Within r2SCAN+rVV10, S on Te's site in trigonal Te (P3121) is found to have a S–Te nearest-neighbour bond length for charge 0 of 2.46 angstrom and a S off-site displacement, q = 0 of 0.42 angstrom.

gaseous Ni(CO)2(CNMe) (name: dicarbonyl(methyl isocyanide)nickel) was studied in ωB97X-D3(BJ), where its Ni Hirshfeld charge equals -0.04 e, its Hirshfeld charge q(CO) of each carbonyl ligand equals -0.05 e and its Hirshfeld charge on the methyl isocyanide ligand equals 0.14 e.

An O atom (bonded to 2 In and 1 Zn; 3.30 Å from the defect) at an O vacancy holding one H (charge -1; as H on metal; the missing O was bonded to 4 In; nearest metals In at 1.9 Å, In at 2.4 Å, In at 2.7 Å, In at 2.9 Å and In at 3.5 Å) in amorphous mixed oxide of indium, gallium and zinc in the atomic proportions 2:1:1 was studied in HSE06 on r2SCAN geometries (remark: such values missed their lab check; a learned potential made the glass; it may ionize in a larger cell; metals trap two of the electrons, and in HSE06 such forms are almost never as stable as charge +1), where its nuclear quadrupole coupling constant C_Q of ¹⁷O equals -3.81 MHz.

the reaction Ti(CH3CH(CH3)O)4* + H* → Ti(CH3CH(CH3)O)3* + CH3CH(CH3)OH* on Si-terminated C49-TiSi2(021) (axes a < c < b) was studied in harmonic transition-state theory on rev-vdW-DF2 (remark: this method missed its lab check on barriers; the saddle is only one stage's, and another may be higher; a lower path, on which other bonds change too, may exist; DFT didn't follow the whole path), where its log10 of the forward rate coefficient in s⁻¹ per surface site at 200 °C, for unit coverages of the reactants equals -7.5, its log10 of the forward rate coefficient in s⁻¹ per surface site at 300 °C, for unit coverages of the reactants equals -3.8, its log10 of the forward rate coefficient in s⁻¹ per surface site at 400 °C, for unit coverages of the reactants equals -1.2 and its log10(k_rev/s⁻¹) at 300 °C, per site at unit coverages equals 1.7.

a 4-atom Ag cluster on graphene (unreacted with the surface) was studied in rev-vdW-DF2 (remark: the same calculation in r2SCAN+rVV10 missed its lab check; the flat form may be barely stable, or a saddle), where its energy of the heaped or upright form less the flat-lying form equals -0.11 eV.

Within ωB97M-V//ωB97X-D3(BJ), the splitting of a free IrHF3 molecule into neutral IrHF2 and F fragments (remark: not checked against measurements) is found to have a bond cleavage energy at 0 K of 2.82 eV.

Within a collision-limit estimate on ωB97M(2)//PBE0-D3(BJ) with Lindemann falloff, the gas-phase reaction AlCl2F → AlCl2 + F (remark: not checked against measurements) is found to have a log₁₀ kub (s⁻¹), upper bound at T = 300 °C and p(N2) = 100 Pa of -43.3.

NiSi2 (Fm-3m) was studied in optB88-vdW, where its percentage deviation of the relaxed volume from the rev-vdW-DF2 result equals 1.4 %.

Within LDA, a perovskite SrTiO3/LaScO3 (111) superlattice (3 and 1 cation planes in turn, stress-free, space group P1, pseudocubic axes a ≤ b ≤ c, single domain at 0 K and fixed strain) (remark: the same calculation in r2SCAN+rVV10 missed its lab check; the cell is polar, so this may be a frozen ferroelectric's response; omits the quantum motion that keeps real SrTiO3 non-polar) is found to have a smallest principal component of the static permittivity tensor of 66.3, a middle eigenvalue of ε_static of 75.3 and a static relative permittivity εr (maximum principal value) of 83.6.

the displacement of 2 H2O from [Sr(H2O)9]²⁺ by Cl⁻ to yield [SrCl(H2O)7]⁺ in water was studied in r2SCAN-D4/SMD//B3LYP-D4 with 12 explicit outer waters (remark: the same calculation in ωB97M-V/SMD missed its lab check; the method's mean absolute error on like measurements is 1.9 log units), where its log10 K_assoc at T = 25 °C equals -1.2.

rock-salt AlN doped with 41.7 at.% Cr (cation basis) (cell and ions relaxed to zero stress, single Al28Cr20N48 SQS cell) was studied in LDA (remark: not checked against measurements; an electronic state is unsure), where its unit-cell edge length a equals 4.025 angstrom.

Within HSE06 on r2SCAN geometries, an O atom (bonded to 1 In, 1 Ga and 1 Zn; 3.09 Å from the defect) at an O vacancy (charge +2; the missing O was bonded to 1 In and 2 Ga; nearest metals In at 2.3 Å, Ga at 2.5 Å, Zn at 2.9 Å, Ga at 3.1 Å and Ga at 3.5 Å) in amorphous InGaZnO4 of low density (5.53 g/cm³) (remark: such values missed their lab check; a learned potential made the glass; the sign means little, as η is near 1) is found to have a nuclear quadrupole coupling constant C_Q of ¹⁷O of 4.86 MHz.

Within DD-PBE0 on HSE06 geometries, the N_i–N_i complex in baddeleyite-type hafnium oxide (charge +1, spin 1/2, about C1 symmetry, nucleus: N with 1 N at 1.31 Å, 1 O at 1.38 Å and 3 Hf at 2.12 to 2.87 Å, part of the defect and with the most spin) (remark: this charge is never the stable one) is found to have a ¹⁴N isotropic hyperfine coupling constant of 63.6 MHz, a dipolar hyperfine coupling T of ¹⁴N (A∥ = A_iso + 2T) of 22.8 MHz, a ¹⁴N nuclear quadrupole coupling constant of 5.39 MHz and a Voronoi atomic spin population ρ of 0.377 electrons.

the reaction Co(Me-amd)* → Co(CH3NC(CH3)NCH2)* + H* on Co(0001) (Me-amd: N,N'-dimethylacetamidinate) was studied in harmonic transition-state theory on optB88-vdW//rev-vdW-DF2 (remark: the same calculation in rev-vdW-DF2 missed its lab check on barriers), where its log10(k1/s⁻¹), forward step, T = 200 °C equals 7.6, its log10(k1/s⁻¹), forward step, T = 300 °C equals 8.6, its log10(k1/s⁻¹), forward step, T = 400 °C equals 9.3 and its log10(k_rev/s⁻¹) at 300 °C, per site at unit coverages equals 4.6.

The Si_Hf–H_i complex in hafnon (hafnium silicate) (charge -1, C1 symmetry, local vibrational mode: the 4th highest of 4, mainly a stretch of O-Si, in a phonon gap) was studied in r2SCAN, where its normalized kinetic energy distribution (KED) weight in the mode for a neighboring O atom 1.72 Å away from the defect's Si equals 0.41, its fractional contribution of the defect's silicon atom to the kinetic energy of the mode equals 0.21, its kinetic energy fraction of the mode localized on a Si atom near the defect equals 0.04, its fractional contribution of the defect's hydrogen atom to the kinetic energy of the mode equals 0.02, its normalized kinetic energy distribution (KED) weight in the mode for a neighboring O atom 1.66 Å away from the defect's Si equals 0.02 and its vibration angle of the defect's Si atom with respect to the c-axis equals 45 degrees.

Within CCSD(T)//ωB97X-D3(BJ), the gas-phase dissociative electron attachment e⁻ + In(NHMe) → In + NHMe⁻ (remark: not checked against measurements) is found to have a thermochemical threshold Eth(0 K) of 2.30 eV.

polar orthorhombic (Pca21) Hf0.5Zr0.5O2 with Ce on 6.25% of the cation sites (film orientation (001), biaxial strain -2%, alloy model: one Hf15Zr15Ce2O64 SQS, domain state: single, tensor axes: 1 = long axis, 3 = P direction from the fluorite reference) was studied in PBEsol (remark: not checked against measurements), where its elastic stiffness C11 equals 429 GPa, its elastic stiffness C22 equals 388 GPa, its elastic stiffness C33 equals 403 GPa, its elastic stiffness C23 equals 150 GPa, its elastic stiffness C13 equals 143 GPa and its elastic stiffness C12 equals 194 GPa.

An In atom (bonded to 4 O; to 5 O without the defect; 2.30 Å from the defect) at an O vacancy (charge +2; the missing O was bonded to 3 In; nearest metals In at 2.1 Å, In at 2.3 Å, In at 2.5 Å, In at 2.9 Å and In at 3.4 Å) in amorphous mixed oxide of indium, gallium and zinc in the atomic proportions 10:1:1 was studied in r2SCAN (remark: such values missed their lab check, which had only other elements; a learned potential made the glass), where its quadrupole coupling constant C_Q of ¹¹⁵In equals 209 MHz and its EFG asymmetry parameter η equals 0.36.

Within r2SCAN+rVV10, the etch step (*O)3SiF + COF2(g) → (*O)2SiF2 + *OCOF (COF2 breaking the Si-O back bond) on α-cristobalite SiO2(101) with 4.9 single silanols per nm² (1.63 nm² cell) (remark: this method missed its lab check on barriers) is found to have an activation energy from the adsorbed state of 1.91 eV, a transition state energy ETS referenced to the free reactants of 1.42 eV and an energy barrier for the reverse reaction of 1.43 eV.

Within ωB97M-V//ωB97X-D3(BJ), the Ni⁺ + OH dissociation channel of gaseous Ni(OH)⁺ (remark: not checked against measurements; the double hybrid and the other functionals disagree) is found to have a dissociation energy D_0 of 2.59 eV.

Within ωB97M-V//ωB97X-D3(BJ), the gas-phase dissociation GaMe2(OiPr)⁻ → GaMe(OiPr) + CH3⁻ (remark: not checked against measurements) is found to have a dissociation energy D_0 of 3.17 eV.

A C atom (bonded to 3 H and C; one of 2 alike) of gaseous chlorodiethylaluminium (AlEt2Cl) (free gas-phase molecule) was studied in r2SCAN+rVV10, where its carbon–hydrogen bond length equals 1.09 angstrom and its bond length d(C-C) equals 1.53 angstrom.

the (11-24)[1-100] symmetric tilt grain boundary in hcp Re was studied in LAK + Landauer transport (remark: the same calculation in r2SCAN missed its lab check), where its Sharvin-corrected specific resistance equals 1.19 fΩ m², its average electron reflection coefficient equals 60.2 % and its Landauer G/A equals 0.5063 ×10¹⁵ S/m².

Within RPBE, cubic titanium nitride (Fm-3m) (tensile axis ∥ [211], all other σij = 0) (remark: the same calculation in r2SCAN missed its lab check) is found to have an ideal tensile strength (first maximum of the true stress) of 35.4 GPa.